Task: estimate the r2SCAN meta-GGA result for monoclinic Lu4Y3GdO12 [Pm].
Answer: net magnetization 0.35 μB per atom